crystal	case	theory	remark	solute-induced increase in specific grain boundary resistance [fΩ m²]	specific resistance [fΩ m²]	mean probability of electron backscattering into the (1 -5 5) grain for incidence from that grain [%]	mean probability of electron backscattering into the (-7 -1 1) grain for incidence from that grain [%]	Landauer–Büttiker conductance per unit area [×10¹⁵ S/m²]
interstitial C at the asymmetric 61.9° grain boundary (1 -5 5)/(-7 -1 1) (Σ17) in bcc Mo	site ranked 48 of 64 from the most stable by a learned potential, 0.71 solute atoms per nm²	PBEsol + Landauer transport	the same calculation in r2SCAN missed its lab check on pure metals' clean boundaries	0.064	0.963	53.3	55.6	0.5660